Calculated properties

GeSiO4 (I41md) (+1% uniaxial strain along [110], other dimensions held) was studied in revPBE+D3(BJ), where its calculated bandgap equals 2.83 eV.
Within HSE06, Cd3HgZnSe5 (#9) is found to have a calculated bandgap of 1.28 eV.